Simulation summary

Q: What does rev-vdW-DF2//r2SCAN+rVV10 give for the reaction MoO2Cl2 → MoO2Cl* + Cl* at a full inhibitor layer of pivalic acid (bound by tBuCOOH → C5H9O* + O* + ½ H2; 2.6 per nm²) on bare Mo(110) surface (1.54 nm² cell) (remark: not checked against measurements; the top may be a constrained point on the way into the layer)?
A: The ΔE‡ relative to the separated reactants is 0.11 eV.

Task: estimate the r2SCAN+rVV10 result for the reaction O-[C3H9Si]* + Hf(OiPr)4 → O-Hf(OiPr)3* + [C3H9Si]OiPr (Hf(OiPr)4 = tetraisopropoxohafnium) at a full inhibitor layer of (dimethylamino)trimethylsilane (bound by SiMe3(NMe2) + H* → SiC3H9* + C2H7N; 2.8 per nm²), less one molecule per cell, on amorphous SiO2 with 4.1 OH per nm² (1.45 nm² cell) (remark: not checked against measurements; one patch of a glass that a learned potential made; the slab has a lower form; the top may be a constrained point on the way into the layer).
Answer: ΔE‡ relative to the separated reactants -0.34 eV

Task: estimate the r2SCAN+rVV10 result for the reaction [C2H5O]* + Ru(chd)(CO)3 → [C2H5O]Ru(chd)(CO)2* + CO (Ru(chd)(CO)3 = tricarbonyl(1,3-cyclohexadiene)ruthenium) at a full inhibitor layer of ethanol (bound by EtOH → C2H5O* + ½ H2; 5.7 per nm²), less one molecule per cell, on bare Ru(0001) (1.57 nm² cell) (remark: not checked against measurements; from a constrained structure, not a true saddle; the top may be a constrained point on the way into the layer).
Answer: ΔE‡ relative to the separated reactants 0.30 eV

Task: estimate the ωB97M-V//r2SCAN+rVV10 result for the reaction [C2H5O]* + Mo(CO)6 → [C2H5O]Mo(CO)5* + CO at a full inhibitor layer of ethanol (bound by EtOH + OH* → C2H5O* + H2O; 5.4 per nm²) on amorphous Al<sub>2</sub>O<sub>3</sub> with 7.2 OH/nm² (1.11 nm² cell) (remark: not checked against measurements; one patch of a glass that a learned potential made; the slab has a lower form).
Answer: ΔE‡ relative to the separated reactants 0.88 eV, activation energy from the adsorbed state 1.53 eV, adsorbed-product state energy with respect to the isolated reactants 0.87 eV and ΔE, separated reactants → separated products 0.89 eV

Q: What does r2SCAN+rVV10 give for the reaction SiH2(NEt2)2 → SiH(NEt2)2* + H* (SiH2(NEt2)2 = bis(diethylamino)silane) at a full inhibitor layer of aniline (bound by aniline → C6H6N* + ½ H2; 2.0 per nm²) on bare W(110) surface (1.48 nm² cell) (remark: not checked against measurements; from a constrained structure, not a true saddle)?
A: The ΔE‡ relative to the separated reactants is -2.27 eV and the change in transition-state energy on inhibition, inhibited minus uninhibited, most favourable site on each surface is 1.69 eV.

Q: What does HSE06-D3(BJ)//r2SCAN+rVV10 give for the reaction O-H* + Hf(NEtMe)4 → O-Hf(NEtMe)3* + HNEtMe (Hf(NEtMe)4 = tetrakis(ethylmethylamido)hafnium) at a full inhibitor layer of bis(dimethylamino)dimethylsilane (bound by SiMe2(NMe2)2 + H* → SiC4H12N* + C2H7N; 1.7 per nm²) on amorphous HfO<sub>2</sub> with 6.7 OH/nm² (1.19 nm² cell) (remark: not checked against measurements; a surface atom is drawn up, over an unknown barrier; an unconfirmed saddle; one patch of a glass that a learned potential made)?
A: The ΔE‡ relative to the separated reactants is 0.68 eV, the activation energy from the adsorbed state is 1.82 eV and the change in transition-state energy on inhibition, inhibited minus uninhibited, most favourable site on each surface is 2.87 eV.

Task: estimate the r2SCAN+rVV10 result for the reaction Si-H* + RuO4 → Si-(RuO4·H)* on β-Si<sub>3</sub>N<sub>4</sub>(0001) with a mixed termination of Si-H at 6.0 nm⁻² and NH at 6.0 nm⁻² (1.50 nm² cell) (remark: this method missed its lab check on barriers).
Answer: ΔE‡ relative to the separated reactants -0.18 eV

Q: What does PBE0-D3(BJ) on r2SCAN+rVV10 geometries give for the reaction Si-H + H2S → Si-SH + H2 of one molecule with one Si-H bond in amorphous Si<sub>44</sub>N<sub>62</sub>H<sub>26</sub> (a model of SiN:H at 20 at.% H concentration) (at one 1.48 Å bond picked for a low transition state, with the attacked Si bonded to 1 H and 3 N, and the leaving H to 1 Si) (remark: barely checked against measurements; the glass is a bond-switching model; other bonds change too; probably about 0.2 eV too low, to judge by coupled cluster on molecules)?
A: The relative TS energy ΔE<sub>TS</sub> (w.r.t. the gas-phase reactant and guest-free glass) is 0.95 eV and the ΔE‡ relative to the molecule's lowest minimum beside the bond is 1.82 eV.